Relaxed structures from a DFT study of In on Hf's site near the interface of amorphous HfO2 on amorphous InGa3Zn2O8

They can include metastable forms and reference structures, such as a clean host or a free molecule. Learned potentials proposed many of the starting structures, and made any amorphous part.

A periodic cell (Ga60Hf79In21O320Zn40, net moment 1 μB), relaxed in HSE06:
520
Lattice="11 11 0 -11 11 0 0 0 25.96" pbc="T T T"
O 6.323 8.325 0.009
O -4.751 8.404 0.009
Ga 0.849 4.833 0.151
Ga 0.901 15.86 0.168
O 0.627 1.328 0.39
O 0.631 12.31 0.407
Ga -9.2 9.338 0.557
Ga 1.801 9.345 0.565
O 4.521 5.732 0.722
O -6.72 10.983 0.667
O 4.3 10.976 0.666
O 4.481 16.75 0.74
O 0.604 18.958 0.737
O 0.466 8.094 0.849
O -0.722 5.83 0.917
O 3.445 8.447 0.897
O -7.558 8.455 0.924
O -0.773 16.829 0.934
Zn -6.247 12.877 1.003
Zn 4.746 12.893 0.985
In -1.257 2.446 1.098
In -1.26 13.397 1.125
O -3.281 9.914 1.315
O 7.667 9.985 1.306
O 1.824 5.498 1.634
O -3.829 5.847 1.692
Zn -3.714 11.8 1.706
Zn 7.263 11.876 1.697
O 1.804 16.481 1.687
O -3.798 16.848 1.678
Zn -3.936 7.953 1.772
Zn 7.082 7.952 1.804
In -1.208 9.768 1.827
In 9.735 9.843 1.853
O -10.028 10.324 1.931
O 1.055 10.352 1.963
Ga -6.515 9.757 2.089
Ga 4.497 9.772 2.103
Ga -9.619 12.273 2.136
O -4.787 13.597 2.142
O 6.198 13.63 2.136
Zn -5.286 15.561 2.072
Zn 5.676 15.592 2.058
Ga 0.51 6.755 2.246
Ga 1.402 12.267 2.156
O -7.869 13.013 2.185
O 3.148 13.009 2.195
Ga 0.476 17.754 2.247
O -1.95 18.821 2.33
O 0.575 3.016 2.39
In 3.468 6.749 2.433
O -1.99 7.742 2.359
O 0.581 13.987 2.424
O -2.108 3.736 2.539
Ga -2.117 5.625 2.533
O -1.66 11.816 2.484
O 9.323 11.875 2.481
Ga -2.108 16.556 2.521
In 3.435 17.762 2.459
O -2.113 14.68 2.566
Zn 2.609 3.836 2.684
Zn 2.611 14.824 2.716
O -5.799 8.065 2.87
O 5.217 8.069 2.854
O -5.24 11.028 2.985
O 5.761 11.057 2.993
O 1.73 7.827 3.124
O 1.669 18.838 3.139
O 4.225 4.905 3.356
O -7.7 10.161 3.445
O 4.21 15.909 3.374
O -0.408 5.785 3.533
O 3.345 10.148 3.49
O -0.427 16.76 3.534
Zn -3.466 13.825 3.633
Zn 7.529 13.902 3.603
Ga -9.53 9.642 3.726
Ga 1.515 9.627 3.736
Zn -6.976 11.99 3.703
Zn 4.044 11.999 3.721
Ga 0.154 4.063 3.881
Ga 0.157 15.045 3.901
O -0.709 9.612 3.975
O -0.732 20.653 4.003
O -9.849 11.74 4.066
O 1.169 11.726 4.097
O -2.817 6.034 4.306
O -2.836 17.052 4.261
O 1.892 4.275 4.546
In -1.962 7.943 4.5
Ga -4.264 10.632 4.469
Ga 6.738 10.644 4.469
In -0.918 11.763 4.508
In 10.068 11.8 4.514
In -1.963 18.95 4.484
O 1.884 15.267 4.58
Ga -5.568 7.864 4.713
Ga 5.425 7.87 4.71
O -3.915 8.87 4.689
O 7.081 8.877 4.666
O 3.476 6.894 4.883
O -2.986 11.951 4.938
O 3.451 17.899 4.877
O -0.758 2.964 5.037
O 8.012 11.953 4.95
O -0.755 13.938 5.048
Ga 3.456 5.049 5.148
O -4.411 14.568 5.085
O 6.599 14.562 5.101
Ga 3.447 16.056 5.164
O -7.326 12.939 5.28
O 3.675 12.955 5.289
Ga -3.783 16.191 5.537
Ga -3.79 5.188 5.563
O 1.6 9.266 5.585
O 1.597 20.297 5.581
O -5.116 6.427 5.722
O 5.903 6.437 5.714
O -5.138 11.226 5.971
O 5.852 11.226 5.973
In -9.108 12.229 6.017
In 1.895 12.242 6.026
Ga 2.759 8.007 6.137
Ga 2.748 19.026 6.127
Zn -5.944 13.898 6.165
Zn 5.055 13.908 6.176
O -6.438 8.685 6.331
O 4.567 8.684 6.34
O -1.275 18.885 6.438
O -1.281 7.891 6.456
O -0.201 0.326 6.561
O -0.208 11.305 6.56
Zn 0.01 9.303 6.694
Zn -0.003 20.317 6.683
Ga -0.554 3.401 6.805
O 4.066 4.526 6.824
Ga -3.563 12.089 6.764
Ga 7.422 12.096 6.761
Ga -0.558 14.386 6.812
O 4.061 15.532 6.839
Ga -6.266 10.369 7.107
Ga 4.726 10.37 7.113
O 1.052 2.638 7.304
O -0.461 5.142 7.304
O -3.058 5.188 7.278
O 1.036 13.614 7.335
O -0.458 16.132 7.293
O -3.05 16.18 7.254
Zn -5.346 7.231 7.419
Zn 5.661 7.226 7.413
O -7.98 10.989 7.381
O 3.012 10.994 7.385
O -1.916 2.335 7.573
Ga -1.879 6.609 7.627
O -4.686 13.315 7.566
O -1.921 13.315 7.573
O 6.312 13.322 7.575
Ga -1.879 17.606 7.613
O 2.044 7.418 7.718
O 2.047 18.423 7.71
O -2.703 10.753 7.785
O 8.294 10.762 7.774
O -3.603 7.645 8.236
O 7.404 7.646 8.219
Ga -1.096 11.636 8.197
Ga 9.893 11.655 8.189
Zn 0.924 5.889 8.296
Zn 0.925 16.891 8.276
O -5.228 10.39 8.601
O 5.771 10.402 8.605
In -3.314 3.61 8.68
O 0.404 9.802 8.668
In -3.315 14.604 8.668
O 0.41 20.795 8.656
Ga 4.213 4.671 8.762
Ga 7.44 9.414 8.841
Ga 4.206 15.675 8.776
O -6.459 6.661 8.894
O 4.546 6.654 8.885
Ga -3.56 9.413 8.857
Ga -8.803 10.334 8.899
Ga 2.195 10.335 8.905
Zn 1.78 2.664 9.011
Zn 1.782 13.652 9.031
O -0.801 6.899 9.218
Zn -5.528 12.535 9.179
Zn 5.462 12.553 9.191
O -7.227 13.883 9.151
O 3.771 13.883 9.162
O -0.801 17.89 9.202
Ga 2.852 7.387 9.455
O -4.982 15.638 9.549
Ga 2.846 18.39 9.451
O 2.374 5.468 9.61
O -7.55 9.177 9.595
O 3.458 9.174 9.569
O 6.013 15.645 9.563
O 2.369 16.464 9.601
Ga -0.276 8.69 10.023
O -9.051 11.784 9.954
O 1.957 11.771 9.982
O -1.098 11.989 10.027
O 9.89 11.994 10.017
Ga -0.279 19.687 10.006
O -2.053 9.322 10.127
O 8.945 9.321 10.104
O -3.823 13.057 10.089
O 7.169 13.076 10.098
In -4.681 6.648 10.197
In 6.323 6.64 10.191
O -2.131 4.171 10.447
O -2.134 15.159 10.429
O -4.577 8.842 10.485
O 6.419 8.836 10.466
O 1.343 7.838 10.613
O 1.329 18.825 10.601
O 1.121 3.158 10.745
Ga -1.444 5.877 10.688
Ga -6.142 9.888 10.686
Ga 4.86 9.894 10.661
Ga -1.444 16.864 10.671
O -6.178 11.707 10.765
O 4.821 11.713 10.776
O 1.135 14.143 10.772
Ga -2.689 11.947 11.014
Ga 8.308 11.965 11.015
Zn 0.477 11.448 11.131
Zn -10.525 11.458 11.108
O -2.857 6.864 11.173
In -7.691 13 11.197
In 3.308 13.003 11.223
O -2.851 17.859 11.152
Ga 1.844 4.799 11.416
Ga 1.844 15.809 11.41
Zn -3.749 14.486 11.552
Zn 7.243 14.505 11.566
O 3.535 4.015 11.71
O -0.018 5.344 11.699
Ga -3.047 8.818 11.679
Ga 7.949 8.829 11.652
O 3.538 15.028 11.706
O -0.034 16.31 11.694
O 0.086 20.607 11.841
O -5.917 6.689 11.87
O 5.082 6.67 11.861
O 0.093 9.604 11.863
In -0.714 3.176 12.046
In -0.713 14.153 12.05
O -3.299 10.698 12.21
O 7.704 10.706 12.198
O -6.469 9.39 12.403
O 4.5 9.373 12.366
Ga 4.729 5.059 12.536
Ga 1.146 8.042 12.504
O -2.624 13.115 12.497
O 8.359 13.127 12.504
Ga 4.72 16.078 12.541
Ga 1.128 19.043 12.491
O -0.016 1.316 12.779
O 2.12 6.33 12.843
O -0.003 12.292 12.817
O 2.103 17.329 12.82
O -8.188 11.943 12.903
O 2.83 11.97 12.954
O -4.757 15.133 12.97
O 6.239 15.161 12.982
Zn -5.298 8.07 13.193
Zn 5.682 8.069 13.169
O 1.269 3.722 13.325
O 7.583 8.254 13.322
O 1.277 14.72 13.341
O -0.392 7.414 13.426
O -3.391 8.256 13.367
Zn 10.401 10.457 13.446
O -0.416 18.395 13.39
Zn -0.596 10.427 13.481
Zn -7.558 10.226 13.641
Zn 3.473 10.233 13.634
O -1.298 4.236 13.819
O -1.282 15.192 13.844
Hf 0.269 5.527 13.887
Hf 0.259 16.52 13.878
Hf 1.564 1.921 14.094
O 2.114 8.628 14.073
Hf -3.574 11.805 14.094
Hf 7.428 11.834 14.089
Hf 1.551 12.943 14.118
O 2.091 19.635 14.051
O 4.333 5.257 14.388
O 4.309 16.27 14.386
Zn -2.063 7.484 14.533
Zn -2.087 18.468 14.462
Hf 3.191 6.928 14.721
O -2.053 10.698 14.736
O 8.958 10.727 14.714
O -5.256 13.03 14.71
O 5.729 13.064 14.702
Hf 3.177 17.96 14.713
O -6.07 7.951 14.973
O 4.919 7.978 14.957
O -10.385 10.898 14.991
Hf -5.216 15.025 15.039
Hf 5.762 15.054 15.046
O 0.55 10.828 15.085
O -4.849 10.621 15.278
O 6.122 10.653 15.253
O 8.462 13.172 15.341
O 1.675 5.677 15.39
O -2.533 13.14 15.355
O 1.681 16.679 15.361
O -7.682 10.58 15.545
O 3.328 10.59 15.536
O -7.969 13.418 15.48
O 3.001 13.449 15.52
O -3.656 5.09 15.629
O -0.899 5.96 15.64
O -3.632 16.063 15.617
O -0.902 16.937 15.625
O 0.383 2.283 15.722
Hf -1.846 4.112 15.828
O 0.368 13.235 15.761
Hf -1.827 15.079 15.852
O 7.95 7.989 16.049
Hf -1.061 11.864 16.127
Hf 9.973 11.91 16.085
Hf -6.376 11.987 16.118
Hf 4.593 12.035 16.096
O -3.017 7.916 16.159
Hf -9.464 9.519 16.177
Hf 1.594 9.464 16.154
Hf -4.82 8.856 16.433
Hf 6.165 8.901 16.408
O 2.718 7.686 16.605
O 2.701 18.718 16.589
O 0.018 19.102 16.625
O 0.012 8.132 16.732
O 5.411 14.943 17.029
O -5.56 14.955 17.017
Hf 1.854 3.024 17.123
O -0.039 4.118 17.095
Hf 0.687 6.212 17.108
O -0.036 15.127 17.104
Hf 0.704 17.218 17.064
Hf 1.811 13.999 17.174
O 10.301 10.394 17.361
O 5.484 7.191 17.512
O -0.916 10.407 17.534
O -5.503 7.181 17.555
O -5.009 12.213 17.614
O 5.904 12.2 17.616
Hf -1.834 19.567 17.6
O -2.555 4.227 17.738
Hf -4.142 5.601 17.817
Hf -1.857 8.496 17.766
O 7.566 9.816 17.822
O -2.539 15.321 17.78
Hf -4.146 16.656 17.786
O -1.476 1.737 17.905
O -6.049 9.719 17.915
O -3.513 9.672 17.925
O -8.82 10.092 17.92
O 2.189 10.095 17.888
O -7.445 12.91 17.867
O -1.467 12.887 17.899
O 3.473 12.89 17.904
O 2.191 4.846 18.016
O 5 9.673 17.983
O 2.189 15.838 18.014
Hf -7.311 8.1 18.423
Hf 3.69 8.068 18.442
O 1.125 1.801 18.5
O -2.747 17.972 18.522
O 1.03 12.762 18.574
O -2.749 6.816 18.682
Hf 5.253 13.834 18.801
Hf -5.676 13.851 18.79
Hf -0.934 3.552 18.913
O -0.237 5.732 18.937
O -0.209 16.791 18.885
O 1.652 7.492 18.991
Hf -0.946 14.708 18.957
O 1.663 18.55 18.962
Hf -4.573 10.938 19.216
Hf 6.393 10.93 19.214
Hf 10.055 11.228 19.247
Hf -8.293 11.542 19.289
Hf -0.91 11.476 19.259
Hf 2.654 11.495 19.327
O 6.084 15.742 19.438
O -4.928 15.808 19.398
O -0.818 19.813 19.416
O -0.87 8.382 19.564
O 3.834 6.452 19.673
O 3.825 17.464 19.671
O -4.052 13.122 19.821
O 6.881 13.086 19.793
Hf 1.754 5.587 19.929
Hf 1.768 16.663 19.915
O -6.336 11.933 19.974
O 4.603 11.927 20
O -7.734 9.417 20.101
O 3.249 9.407 20.094
O -2.614 10.815 20.118
O 0.771 10.754 20.155
O 8.299 10.809 20.154
O -10.176 10.871 20.221
O 0.733 3.841 20.323
O -2.11 4.452 20.302
O 0.735 14.923 20.335
In -1.523 17.671 20.284
O -1.072 1.95 20.401
Hf -1.541 6.457 20.448
O -6.771 14.427 20.424
O 4.183 14.439 20.441
O -2.127 15.579 20.401
Hf 0.95 8.748 20.515
O -1.147 13.12 20.507
Hf 1.027 19.826 20.489
O -4.844 9.741 20.914
O 6.119 9.73 20.945
Hf 4.727 5.301 21.147
O -8.571 12.607 21.117
O 2.331 12.61 21.147
Hf 4.714 16.33 21.179
O 0.447 17.895 21.233
O 0.402 6.758 21.287
O -2.933 7.667 21.328
Hf -3.361 14.239 21.334
Hf 7.534 14.274 21.27
O -2.919 18.695 21.362
Hf 0.585 2.175 21.483
Hf 0.553 13.342 21.574
O 2.659 5.57 21.74
O 2.64 16.603 21.742
Hf -2.888 9.615 21.791
Hf 8.084 9.632 21.825
Hf 4.353 9.05 21.857
Hf -6.611 9.053 21.873
O -0.716 9.45 21.935
O -0.751 20.524 21.917
O -4.396 4.918 21.989
O -5.72 7.18 22.014
O 5.286 7.167 22.006
Hf -6.755 12.997 22
Hf 4.186 13.002 21.996
O -4.387 15.879 21.973
O 2.28 8.418 22.142
O 2.301 19.478 22.17
O -1.879 16.573 22.426
O -1.893 5.706 22.513
O -6.729 10.965 22.538
O 4.197 10.952 22.526
O -4.747 13.132 22.538
O 6.189 13.143 22.515
O -2.336 2.767 22.881
O -6.76 14.949 22.895
O 4.207 14.966 22.896
Hf -3.834 17.666 22.869
Hf -3.781 6.691 22.956
O -2.314 13.818 23.032
O 0.468 3.385 23.092
Hf 1.635 6.75 23.069
Hf 1.624 17.793 23.05
O 0.451 0.884 23.228
O 0.463 14.465 23.194
O 0.427 11.93 23.251
O -3.863 8.736 23.446
O 7.191 8.671 23.515
O -2.323 10.728 23.479
O 8.654 10.735 23.529
Hf -0.333 10.138 23.738
Hf -0.362 21.136 23.734
Hf -1.309 4.286 23.785
O 0.276 19.189 23.936
O 0.359 8.196 23.98
O -6.737 8.919 24.02
O 4.288 8.913 24.018
O -7.83 12.694 24.023
O 3.169 12.698 24.038
Hf -1.365 15.33 24.019
O 3.115 6.345 24.402
Hf 7.088 13.216 24.4
O 3.091 17.358 24.396
O 0.294 5.763 24.471
O 5.803 5.949 24.458
O -5.223 5.963 24.478
Hf -3.912 13.171 24.458
O 0.322 16.781 24.516
O -2.416 17.374 24.538
Hf -7.072 10.848 24.568
Hf 3.925 10.848 24.563
Hf 1.272 2.145 24.657
O -4.916 11.297 24.721
O 6.073 11.308 24.691
Hf 1.279 13.151 24.696
Hf 4.127 4.466 24.769
O -2.593 6.747 24.761
Hf 4.135 15.489 24.77
O -2.968 3.971 24.965
O -9.073 10.287 24.973
O 1.934 10.292 24.977
Hf -3.492 9.918 25.136
Hf 7.473 9.935 25.152
O -2.956 14.851 25.211
O 2.313 3.809 25.443
Hf -0.811 7.339 25.373
Hf 4.637 7.443 25.356
Hf -6.389 7.451 25.363
O -5.598 13.997 25.413
O 5.418 14.015 25.402
Hf -0.815 18.348 25.388
O -0.336 3.473 25.503
O -1.389 9.41 25.491
O 2.341 14.806 25.481
O -1.424 20.362 25.53
O -0.299 14.477 25.591
Zn -3.755 5.506 25.784
Zn -3.798 16.478 25.774
O -2.776 12.237 25.904
O 8.202 12.347 25.898
